Simulation summary

We ran r²SCAN on HSE06 geometries on the vacancy-vacancy pair (V_C–V_Si) in 4H-SiC (4H polytype, charge -1, spin 1/2, on the quasi-cubic site of C and the quasi-cubic site of Si, about Cs symmetry, nucleus: Si with 4 C at 1.80 to 1.92 Å, 4.84 Å from the atom with the most spin, mean of 2 alike) (remark: the isotropic part lacks core polarization) and found that its ²⁹Si isotropic hf coupling (Axx + Ayy + Azz)/3 is 3.75 MHz and its anisotropic part b of the silicon-29 hyperfine interaction (where A∥ = a + 2b) is -0.68 MHz.

We ran ωB97M-V//PBE0-D3(BJ) on the gas-phase reaction ZnH(OtBu) → ZnH(OH) + Me2C=CH2 (remark: not checked against measurements) and found that its enthalpy of activation at 298 K (one step) is 251.6 kJ/mol, its ΔG^‡ for one step at 298 K, 1 bar is 248 kJ/mol, its ΔG^‡ for one step at 500 K, 1 bar is 245 kJ/mol and its ΔG^‡ for one step at 700 K, 1 bar is 242 kJ/mol.

When an O atom (bonded to 2 In and 1 Ga; 2.94 Å from the defect) at interstitial H (charge +1; as a hydroxyl; nearest metals Ga at 2.4 Å, In at 2.7 Å, In at 2.8 Å, Ga at 2.9 Å and Zn at 3.0 Å) in amorphous multicomponent oxide with In, Ga and Zn cations in a mole ratio of 2:1:1 is calculated with r2SCAN (remark: not checked against measurements; a learned potential made the glass; without the cell's charged background, about 0.2 eV higher per unit of positive charge; with the core hole its sign may differ), the initial-state O 1s core-level shift (CLS) from the mean O binding energy in the defect-free film is -0.07 eV and the initial-state contribution to the O 1s binding energy shift, referenced to the same atom with no defect present is 0.11 eV.

When Ti-doped polar orthorhombic ZrO2 (Pca2₁) with Ti on 12.5% of cation sites (stress-free, one Zr28Ti4O64 SQS, monodomain, 1 = long axis, 3 = polarization direction with fluorite as the nonpolar reference) is calculated with r2SCAN (remark: not checked against measurements), the elastic stiffness constant C11 is 205 GPa, the elastic stiffness constant C22 is 352 GPa, the elastic stiffness constant C33 is 355 GPa, the elastic stiffness constant C23 is 102 GPa, the elastic stiffness constant C13 is 39 GPa and the elastic stiffness constant C12 is 66 GPa.